{"formula": "SrMgPd5P2", "sg": "P4/mmm", "case": "neutral Mg-on-Sr antisite, 36-atom cell", "xc": "GGA-PBEsol", "electronic DOS in a window of about ±0.4 eV centered on the Fermi energy [states/eV per atom]": 0.334}
{"formula": "CaLaIrZn", "sg": "C2", "xc": "r²SCAN", "electronic DOS in a window of about ±0.4 eV centered on the Fermi energy [states/eV per atom]": 0.617}
{"formula": "Be₂CdSe₃", "sg": "Fdd2", "case": "(010) face, 11.6-Å-thick slab", "xc": "HSEsol", "computed minimum direct band gap [eV]": 3.261}
{"formula": "B₄PAsSb₂", "sg": "R3m", "xc": "GGA-PBEsol", "hole conductivity effective mass (directional harmonic mean) [m_0]": 0.236, "Voigt–Reuss–Hill shear modulus [GPa]": 104.9, "aggregate Young's modulus Y (VRH) [GPa]": 245.3, "elastic constant C11 [GPa]": 269.7, "elastic constant C12 [GPa]": 53.33}